compound, space group, case, functional, remark, result
Co atom dissolved interstitially in amorphous ZrO₂, -, Fermi level in the centre of the gap, PBEsol on r2SCAN geometries, not checked against measurements; a learned potential made the glass, ground-state charge state 2 e
gallium antimonide, "F-43m, No. 216", "interstitial zinc at the 30° Shockley partial with an gallium core, Burgers vector 1/6⟨112⟩, line along ⟨110⟩, glide plane (111), core structure: glide set, with its core atoms paired along the line, one defect per 17.3 Å of line", HSE06 on r2SCAN geometries, not checked against measurements; an electronic state is unsure, "most stable charge state at the dislocation core with the Fermi level at mid-gap 0.00 e; most stable charge state in the bulk with the Fermi level at mid-gap 0.00 e; charge transition level ε(+2/0) at the dislocation core, relative to the bulk VBM 0.23 eV; (+2/0) transition level above the bulk valence band maximum for the defect in bulk material 0.02 eV"